First-principles data

Co₁₁Pb₄Si (Pm-3m, No. 221) was studied in GGA-PBEsol, where its density of states within about 0.4 eV of the Fermi level equals 1.224 states/eV per atom, its spin polarisation near the Fermi level equals -61.25 %, its largest spin moment on one atom equals 1.511 μB, its magnetocrystalline anisotropy (positive for an easy axis) equals 0.000 meV/atom, its magnetocrystalline anisotropy per volume (positive for an easy axis) equals 0.000 MJ/m³ and its orbital moment of the most magnetic element equals 0.086 μB.
CoPt2Al4 (R-3m) was studied in r²SCAN+rVV10, where its density of states within about 0.4 eV of the Fermi level equals 0.205 states/eV per atom.
Co_Cu (next to 1 Cu and 11 Pd) in Pd₈Cu₃ (C2/m, No. 12) (on 1 of 9 sublattice sites) was studied in HSE06, where its density of states within about 0.4 eV of the Fermi level equals 0.479 states/eV per atom, its spin polarisation near the Fermi level equals -46.20 %, its net spin moment of the cell equals 8.799 μB and its largest spin moment on one atom equals 2.570 μB.
Within GGA-PBEsol, Ba₂MoO₄ (I4/mmm, No. 139) is found to have a density of states within about 0.4 eV of the Fermi level of 0.391 states/eV per atom.
Within r²SCAN, v_Ga⁰ in BaZnGa (Pnma, No. 62) (24-atom supercell) is found to have a density of states within about 0.4 eV of the Fermi level of 0.553 states/eV per atom.
Oᵢ⁰ in TaCr₃Al₂C₂ (P3m1, No. 156) (32-atom supercell) was studied in optB88-vdW (remark: doubtful: the average over energy may be far from the value at the Fermi level itself, and can even change the other way), where its density of states within about 0.4 eV of the Fermi level equals 0.727 states/eV per atom.
Li_Ag in Mg₄RhAg (P4/mmm, No. 123) (on 1 of 4 sublattice sites) was studied in r²SCAN (remark: doubtful), where its density of states within about 0.4 eV of the Fermi level equals 0.288 states/eV per atom.
Ba_Sr (site 1 of 2) in Sr₃SbO₆ (R-3, No. 148) (on 1 of 12 sublattice sites) was studied in HSE06 (remark: doubtful: the average over energy may be far from the value at the Fermi level itself, and can even change the other way), where its density of states within about 0.4 eV of the Fermi level equals 0.549 states/eV per atom.
Within HSE06, v_Hf⁰ (site 2 of 2) in Hf₃Ti₂C₅ (Immm, No. 71) (30-atom supercell) is found to have a density of states within about 0.4 eV of the Fermi level of 0.207 states/eV per atom.
Sr₂Pd₆Ga (C2/m, No. 12) was studied in GGA-PBEsol, where its density of states within about 0.4 eV of the Fermi level equals 0.390 states/eV per atom, its shear modulus (Hill average) equals 36.66 GPa, its Young's modulus (Hill average) equals 98.45 GPa, its highest zone-centre vibration of the computed cell equals 253.9 cm⁻¹, its Poisson's ratio (Hill average) equals 0.343 and its longitudinal speed of sound in a polycrystal equals 4.181 km/s.
Within vdW-DF-cx, Nb_Ni in B2 nickel monoaluminide (Pm-3m, No. 221) (on 1 of 16 sublattice sites) is found to have a density of states within about 0.4 eV of the Fermi level of 0.517 states/eV per atom.
S_O (site 4 of 9) in YZr₄O₉ (P1, No. 1) (with 11.1% sulfur) was studied in r²SCAN, where its density of states within about 0.4 eV of the Fermi level equals 0.257 states/eV per atom.
Within optPBE-vdW, Ta substituting for Rh in Ti2Rh (I4/mmm) (1 in 9) is found to have a density of states within about 0.4 eV of the Fermi level of 0.948 states/eV per atom.
LaFeAl₁₁ (P-1, No. 2) was studied in r²SCAN+SOC, where its density of states within about 0.4 eV of the Fermi level equals 0.433 states/eV per atom.
V_Ag⁰ (next to 3 Ag and 5 Au) in Ba₂Au₅Ag₅ (Pmmm, No. 47) (24-atom supercell) was studied in MGGAC, where its density of states within about 0.4 eV of the Fermi level equals 0.383 states/eV per atom.
Biᵢ⁰ in Sc₆PtBi₂ (P31m, No. 157) (27-atom supercell) was studied in GGA-PBEsol, where its density of states within about 0.4 eV of the Fermi level equals 0.987 states/eV per atom.
Within GGA-PBEsol, Nᵢ⁰ in BaMg₄In₈ (C2/m, No. 12) (26-atom supercell) is found to have a density of states within about 0.4 eV of the Fermi level of 0.388 states/eV per atom.
Within v2-sregTM, v_Pd⁰ (site 3 of 4) in Pd₉Cu₂Bi (P4/mmm, No. 123) (24-atom supercell) is found to have a density of states within about 0.4 eV of the Fermi level of 0.846 states/eV per atom.
YNi₄Al (Cmmm, No. 65) was studied in GGA-PBEsol, where its density of states within about 0.4 eV of the Fermi level equals 0.666 states/eV per atom.
Within r²SCAN+SOC, Pd3AuSb8 (R-3) is found to have a density of states within about 0.4 eV of the Fermi level of 0.331 states/eV per atom.
Within r²SCAN+SOC, Ca_La⁰ in BaCaLa (P4/nmm, No. 129) (24-atom supercell) is found to have a density of states within about 0.4 eV of the Fermi level of 1.457 states/eV per atom.
Within r²SCAN-L, Se_P in BaPd₂PSb (Fmmm, No. 69) (on 1 of 6 sublattice sites) is found to have a density of states within about 0.4 eV of the Fermi level of 0.421 states/eV per atom.
Zr₂CrIr₂CuAl₂ (P-4m2, No. 115) was studied in r²SCAN+rVV10, where its density of states within about 0.4 eV of the Fermi level equals 0.312 states/eV per atom, its spin polarisation near the Fermi level equals 51.11 % and its largest spin moment on one atom equals 3.314 μB.
V_Hf⁰ (site 2 of 2) in Hf₂TiC₃ (P-3m1, No. 164) (48-atom supercell) was studied in r²SCAN, where its density of states within about 0.4 eV of the Fermi level equals 0.241 states/eV per atom.